Crystal & Symmetry & Case & Functional & Remark & Result \\
\hline
ordered PbS0.5Se0.5 & I41/amd, No. 141 & - & PET-MAD-S 1.6 (machine-learned potential) & - & average volume per atom 28.2 A^3/atom \\
B2PAs & P-4m2 & at 16 GPa & LDA & doubtful & average ε∞ 9.425; zero-frequency electronic refractive index (directional average) 3.070 \\